DFT results

r2SCAN, for the best-conducting or the mean polarisation run on Ta₂Tl₂CS₂ [R3̄m, #166], wavelength: 633, thickness: 10 (remark: above a zero of ε1 at 3.79 eV that is too damped to count) finished: energy of the lowest-lying plasmon mode for the most conducting or the mean polarization = 18.79 eV
r2SCAN, for the best-conducting or the mean polarisation run on In₆SnO₇(OH)₇ [P1, #1], wavelength: 633, thickness: 10 finished: energy of the lowest-lying plasmon mode for the most conducting or the mean polarization = 1.51 eV, photon energy for an interband contribution of 1 to the imaginary permittivity (light polarized along the best-conducting direction or polarization-averaged) = 5.14 eV
r2SCAN+rVV10, for the best-conducting or the mean polarisation run on MgIn4N5 [I-4], wavelength: 633, thickness: 10 finished: energy of the lowest-lying plasmon mode for the most conducting or the mean polarization = 1.50 eV
r2SCAN, for the best-conducting or the mean polarisation run on FeCoSi₄ [R3̄m, #166] (remark: above a zero of ε1 at 2.26 eV that is too damped to count) finished: energy of the lowest-lying plasmon mode for the most conducting or the mean polarization = 20.92 eV
r2SCAN, for the best-conducting or the mean polarisation run on MoO₂ [Pnma, #62] (remark: above a zero of ε1 at 1.74 eV that is too damped to count) finished: energy of the lowest-lying plasmon mode for the most conducting or the mean polarization = 14.03 eV
r2SCAN, for the best-conducting or the mean polarisation run on CaLu₃CO₃ [Pm3̄m, #221] finished: energy of the lowest-lying plasmon mode for the most conducting or the mean polarization = 1.86 eV
r2SCAN, for the best-conducting or the mean polarisation run on Mg₂Au [P6₂22, #180] finished: energy of the lowest-lying plasmon mode for the most conducting or the mean polarization = 9.92 eV
r2SCAN+rVV10, for the best-conducting or the mean polarisation run on SbTe [Fm3̄m, #225] finished: energy of the lowest-lying plasmon mode for the most conducting or the mean polarization = 5.45 eV